First-principles data

Within r2SCAN+rVV10, As1 Bi1 Ga2 Sr1 in P2/m, monoclinic is found to have a volume of 27.6 Å³/atom.
The (110) surface of K8 O9 Pb2 in P1, triclinic was studied in r2SCAN, where its surface energy equals 0.36 J/m2.
Within HSE06, Ni1 O5 Rh1 Sc1 in Cc, monoclinic is found to have a volume of 10.9 Å³/atom.
Within r2SCAN, germanium(IV) nitride (Ge3N4) in Fddd, orthorhombic is found to have a formation energy of 0.02 eV/atom. Measurements on Ge3N4 (phase not stated) find a formation enthalpy of -15.1 kcal/mol (298 K).
Within r2SCAN, calcium magnesium oxide (CaMgO2) in Cmc2_1, orthorhombic is found to have a volume of 12.7 Å³/atom.
Within r2SCAN, orthorhombic calcium metaplumbate is found to have an electronic permittivity by r2SCAN of 5.36.
As2 Ba1 Ca1 Pt1 in Pmmn, orthorhombic was studied in r2SCAN, where its volume equals 25.0 Å³/atom.
Within r2SCAN+U, ZnSc2CrO6 in P1 is found to have a calculated band gap of 0.81 eV.
Cu3 Sb4 Ti3 in Cmcm, orthorhombic was studied in r2SCAN+rVV10, where its volume equals 18.5 Å³/atom.
pyrite-type nickel disulfide was studied in r2SCAN, where its density equals 4.42 g/cm³, its energy above competing phases equals -52 meV/atom and its cohesive energy equals 3.95 eV/atom. Experiment gives it a density of 4.45 g/cm³ (vaesite, pyrite type, X-ray density from cell).
Within r2SCAN, Cr2 O6 U1 in P-31m, trigonal is found to have a formation energy of -2.81 eV/atom.
Within r2SCAN, Au1 Ga3 O6 in P2_1/m, monoclinic is found to have a magnetic moment of 0.00 μB/atom.
Within r2SCAN, La3 Pb1 Ru1 in Cmcm, orthorhombic is found to have a magnetic moment of 0.11 μB/atom.
Within r2SCAN, Al1 Au6 Cu2 in P4_2/mnm, tetragonal is found to have a magnetic moment of 0.00 μB/atom.
Within r2SCAN, B2 Co13 Th3 in P6/mmm, hexagonal (remark: the magnetic order is undecided) is found to have a magnetic moment of 0.77 μB/atom.
Within r2SCAN, Mn2Co4Ga in R-3m is found to have a volume of 11.5 Å³/atom.
Within r2SCAN+U, Li5Fe2AlO8 in C2 is found to have a bulk modulus of 125 GPa.
Within r2SCAN, thulium sesquisulfide (Tm2S3) in Ia-3, cubic (remark: 4f moments left out) is found to have a magnetic moment of 0.00 μB/atom.
O6 Sb1 Y3 in I2_13, cubic was studied in r2SCAN, where its bulk modulus equals 118 GPa.
Within r2SCAN, Ag3 Bi2 Cs1 Rb2 in R-3m, rhombohedral is found to have a volume of 35.9 Å³/atom.
The (114) surface of Ag1 K5 S2 in I4/mcm, tetragonal was studied in r2SCAN, where its surface energy equals 0.21 J/m2.
YCoC in P42/mmc was studied in PBEsol (remark: the magnetic order is undecided), where its largest atomic moment equals 0.33 μB, its magnetisation equals 0.09 T, its size of the spin polarisation at Fermi level equals 36 % and its lead of parallel spins over the best other order equals -2 meV per magnetic atom.
Ga2 Rh1 V1 in P4/mmm, tetragonal was studied in r2SCAN, where its density equals 8.65 g/cm³, its energy above competing phases equals 86 meV/atom, its cohesive energy equals 4.38 eV/atom and its states at Fermi level equals 0.35 per eV per atom.
Ge2 O5 W1 in P-1, triclinic was studied in r2SCAN, where its magnetic moment equals 0.00 μB/atom.
Within r2SCAN+rVV10, the (107) surface of As2 Ge1 Hg1 Sn1 in Imma, orthorhombic is found to have a work function of 4.87 eV.
Within r2SCAN+rVV10, Hf1 Ni1 Se4 in P-1, triclinic is found to have a density of 7.08 g/cm³, an energy above competing phases of 70 meV/atom and a cohesive energy of 4.61 eV/atom.
Within r2SCAN, As1 Co16 Mn8 Si7 in Fm-3m, cubic is found to have a shear modulus of 123 GPa and a Young's modulus of 313 GPa.
Within r2SCAN+rVV10, InGeSb in I4/mmm is found to have a volume of 27.1 Å³/atom.
lanthana (La2O3) in Pbcn, orthorhombic was studied in r2SCAN, where its formation energy equals -3.63 eV/atom. Experimentally, La2O3 (P-3m1) has a formation enthalpy of -1790 kJ/mol (298 K).
Within r2SCAN, B1 Sc3 Sn4 in P-1, triclinic is found to have a volume of 21.4 Å³/atom.
ZrAsTe in Immm was studied in r2SCAN+rVV10, where its shear modulus equals 47 GPa and its Young's modulus equals 116 GPa.
ThCuAsSe in P21/c (element: Cu) was studied in r2SCAN, harmonic, where its lowest optical phonon at Γ (negative if imaginary) by r2SCAN equals 67 cm⁻¹, its highest phonon at Γ without the LO shift by r2SCAN equals 220 cm⁻¹, its lowest phonon among the waves that double the cell (negative if imaginary) by r2SCAN equals 42 cm⁻¹, its most imaginary phonon (negative, or 0 if there is none) by r2SCAN equals 0 cm⁻¹, its top of the phonon spectrum by r2SCAN equals 223 cm⁻¹ and its mean phonon frequency by r2SCAN equals 133 cm⁻¹.